Simulation summary

orthorhombic Ba₂AsSe₃Br (No. 62), fluorine substitutional on selenium, Wyckoff 8d, x = 0.21, y = 0.0, z = 0.42
functional: r2SCAN+rVV10 with HSE06 band edges
(0/1+) thermodynamic transition level above the valence band edge: 0.92 eV
(0/1+) thermodynamic transition level below the conduction band edge: 1.67 eV
(1−/0) thermodynamic transition level above the valence band edge: 1.51 eV
(1−/0) thermodynamic transition level below the conduction band edge: 1.08 eV

monoclinic Ti₂Ir₂BiAs (No. 6), sulfur substitutional on arsenic, crystallographic site 1b, atomic coordinates (0.12, 0.5, 0.88)
functional: HSE06
remark: further charges may be stable
(0/1+) thermodynamic transition level above the valence band edge: 1.16 eV
(0/1+) thermodynamic transition level below the conduction band edge: 0.08 eV

akimotoite (MgSiO₃), phosphorus substitutional on silicon
functional: HSE06
(1−/1+) thermodynamic transition level above the valence band edge: 6.04 eV
(1−/1+) thermodynamic transition level below the conduction band edge: 2.09 eV

Ga7AlP8 (F-43m), Al vacancy
functional: HSE06
remark: further charges may be stable
(2−/1+) thermodynamic transition level above the valence band edge: 1.18 eV
(2−/1+) thermodynamic transition level below the conduction band edge: 1.08 eV
(3−/2−) thermodynamic transition level above the valence band edge: 1.27 eV
(3−/2−) thermodynamic transition level below the conduction band edge: 1.00 eV